Computed values

Within PBEsol on rescaled r2SCAN geometries, cleavage along the (10-14) plane of AlN (aluminium nitride) (P63mc) (w-structure, cut plane between atomic layers spaced by 0.38 Å, Al termination on both sides) (remark: not checked against measurements; may be of another magnetic state; may depend on the slab's thickness) is found to have an unrelaxed work of separation (both surfaces combined) of 7.68 J m-2.
Cleavage on the (11-20) plane of TaN (P-62m) (ε-phase structure, cut between atomic planes 1.58 Å apart, with N outermost on one side and Ta on the other) was studied in RPBE on rescaled r2SCAN geometries (remark: not checked against measurements; may be of another magnetic state), where its unrelaxed work of separation (both surfaces combined) equals 5.45 J m-2 and its rigid-block cohesive strength estimated at the separation of maximum traction in r2SCAN equals 49.3 GPa.
Within PBEsol on rescaled r2SCAN geometries, cleavage on the (111) plane of CoAl (Pm-3m) (cut between atomic planes 0.81 Å apart, with Al outermost on one side and Co on the other) (remark: not checked against measurements; alternating moments, which are left out, would lower it) is found to have an unrelaxed work of separation (both surfaces combined) of 6.24 J m-2 and a rigid-block cohesive strength estimated at the separation of maximum traction in r2SCAN of 36.4 GPa.
Cleavage along the (100) plane of ZrSi2 (zirconium disilicide) (Cmcm) (C49, c < a < b, split within one atomic plane, 1 Zr plus 1 Si per cell outermost on one side and 1 Zr plus 3 Si on the other) was studied in r2SCAN+rVV10 on r2SCAN geometries (remark: not checked against measurements; r2SCAN probably overstates the clean faces' magnetism; this cut was chosen for its relaxed work, and a flat one may break fewer bonds), where its unrelaxed work of separation (both surfaces combined) equals 4.73 J m-2 and its rigid-block cohesive strength estimated at the separation of maximum traction in r2SCAN equals 26.4 GPa.